crystal  space group  functional  band-gap shift per unit pressure [meV/GPa]  calculated bandgap volume deformation potential αV [eV]  calculated rate of change of the minimum vertical gap with the natural logarithm of volume [eV]  bulk modulus (K) [GPa]
Ba3SnS5  I4/mcm  r2SCAN+rVV10  -4.0  0.16  0.16  40.8